Compound & Space group & Case & Theory & Remark & Result \\
\hline
AtCl3 & Cmc21 & O substituting for Cl (site 3 of 3), 1 in 24 & HSE06+D3(BJ) & doubtful & calculated largest energy gap near the Fermi level 1.127 eV \\
AcOBr & P4/nmm & Se substituting for Br, 6.25% Se & DFT-HSE06 & - & calculated largest energy gap near the Fermi level 3.327 eV; calculated energy gap between occupied and unoccupied states 1.581 eV; cell spin magnetic moment 1 μB; maximum local spin moment 0.488 μB \\